First-principles data

Zn$_{2}$OsC$_{6}$N$_{6}$ [Immm]
functional: r2SCAN+rVV10
lowest optical phonon frequency: 33 cm^-1
highest Γ-point phonon frequency including LO–TO splitting: 2249 cm^-1
summed width of the hyperbolic frequency windows: 232 cm^-1
lowest polar transverse optical phonon frequency ω$_{TO}$: 136 cm^-1

Na4ZrTi4O12 [P-3]
functional: r²SCAN
maximum zone-center phonon frequency without the nonanalytic correction: 914 cm^-1
Raman efficiency of the most intense line between 120 and 400 cm⁻¹: 112.9 10⁻⁹ per cm and steradian
total Raman scattering efficiency in the 120–400 cm⁻¹ range (excluding LO modes): 665.7 10⁻⁹ per cm and steradian
peak area of the strongest Raman mode in the 120–400 cm⁻¹ region normalized to the area of the entire spectrum: 7 %

tetragonal BaO2 [I4/mmm]
functional: r2SCAN+rVV10
net magnetic moment μ: 0.00 μ_B/atom

BiNa$_{2}$K [Fm$\bar{3}$m]
functional: r²SCAN
ρ: 4.02 g cm⁻³
decomposition energy (negative if stable): -7 meV/atom
energy of cohesion: 1.85 eV atom⁻¹

MnNi$_{3}$O$_{4}$ [R$\bar{3}$m]
functional: a learned potential, quasi-harmonic to first order, on a structure that the potential relaxed and DFT didn't
mean linear thermal expansivity at room temperature calculated with a machine-learned force field (MLFF): 10.0 ×10⁻⁶ K⁻¹
mean linear thermal expansion coefficient from 300 to 1000 K predicted by a machine-learning potential: 11.6 ×10⁻⁶ K⁻¹
mean Grüneisen constant at room temperature using a machine-learned force field: 1.64
(∂P/∂T)_V at room temperature from a machine-learned interatomic potential: 5.88 MPa/K
MLIP-predicted coefficient of thermal expansion α$_{a}$ at room temperature: 9.8 ×10⁻⁶ K⁻¹
b-axis CTE at room temperature (ML potential): 9.8 ×10⁻⁶ K⁻¹

fcc gallium, no spin
functional: r²SCAN
E$_{form}$: 0.14 eV atom⁻¹

TaScO$_{3}$F$_{2}$ [Pc]
functional: at 0 K, r2SCAN
max. clamped EO coefficient r$_{ij}$: 30.03 pm/V
maximum clamped electro-optic figure of merit n³r: 236.9 pm/V
highest ratio of constant-strain n³r to relative permittivity along the field: 12.13 pm/V

RbF·H$_{2}$O [Pnma]
functional: r²SCAN
cell volume per atom: 13.8 Å³ per atom